Relaxed structures from a DFT study of the gas-phase protolysis Pt(CH3)2(NH2)Cp + NH3 → Pt(CH3)(NH2)2Cp + CH4

They can include metastable forms and fragments. Learned potentials proposed many of the starting structures.

A free molecule (7 C, 13 H, 1 N and 1 Pt atoms, singlet), relaxed in ωB97X-D3(BJ):
22
pbc="F F F"
Pt 0.156 -0.095 0.088
C 0.073 -1.989 -0.687
H 1.076 -2.376 -0.916
H -0.404 -2.655 0.049
H -0.52 -1.99 -1.614
C 1.65 0.211 -1.271
H 1.252 0.13 -2.294
H 2.456 -0.525 -1.145
H 2.067 1.22 -1.123
C -1.262 0.877 1.701
H -1.137 0.65 2.76
C -0.579 1.919 0.989
H 0.089 2.662 1.422
C -0.977 1.831 -0.377
H -0.638 2.48 -1.185
C -1.862 0.721 -0.522
H -2.36 0.413 -1.44
C -2.053 0.147 0.788
H -2.683 -0.71 1.025
N 1.535 -0.792 1.379
H 1.696 -1.779 1.196
H 2.427 -0.349 1.175

A free molecule (6 C, 12 H, 2 N and 1 Pt atoms, singlet), relaxed in ωB97X-D3(BJ):
21
pbc="F F F"
Pt 0.055 -0.236 -0.031
C 2.022 0.118 -0.438
H 2.436 0.813 0.309
H 2.111 0.566 -1.439
H 2.6 -0.816 -0.407
C -0.543 1.938 -0.012
H 0.183 2.7 -0.294
C -0.728 1.403 1.305
H -0.224 1.733 2.213
C -1.797 0.441 1.227
H -2.156 -0.17 2.055
C -2.218 0.345 -0.112
H -2.975 -0.333 -0.503
C -1.423 1.26 -0.897
H -1.505 1.418 -1.971
N 0.64 -1.716 1.199
H 1.095 -2.427 0.631
H 1.386 -1.358 1.792
N 0.088 -1.571 -1.54
H 1.02 -1.613 -1.944
H -0.067 -2.494 -1.139
